DFT results

Al3GaBP5 in Cm; r²SCAN; avg. distance from B to its 4 NNs 2.078 angstrom; avg. distance from Ga to its 4 NNs 2.354 angstrom